{"compound": "NaSc2PS2", "space_group": "P-3m1", "method": "r²SCAN+rVV10", "effective hole mass mh* along the direction of largest mass [mₑ]": 7.66, "VB1–VB2 splitting at the VBM [eV]": 0.00, "closest approach in energy of the top valence band to the next lower band around the VBM [eV]": 0.00, "splitting between the spin-up and spin-down valence band maxima [eV]": 0.00}
{"compound": "ZrSnSe3", "space_group": "R-3", "method": "r²SCAN+rVV10", "effective hole mass mh* along the direction of largest mass [mₑ]": 0.68, "VB1–VB2 splitting at the VBM [eV]": 1.10, "closest approach in energy of the top valence band to the next lower band around the VBM [eV]": 0.85, "splitting between the spin-up and spin-down valence band maxima [eV]": 0.00}
{"compound": "Zn5BeSe4Br4", "space_group": "P-42m", "method": "a calculation of effective masses (r²SCAN on HSE06's structure, without spin-orbit coupling)", "remark": "or more", "effective hole mass mh* along the direction of largest mass [mₑ]": 50}
{"compound": "TaRuP", "space_group": "F-43m", "method": "r2SCAN meta-GGA", "effective hole mass mh* along the direction of largest mass [mₑ]": 0.65, "VB1–VB2 splitting at the VBM [eV]": 0.00, "closest approach in energy of the top valence band to the next lower band around the VBM [eV]": 0.00, "splitting between the spin-up and spin-down valence band maxima [eV]": 0.00}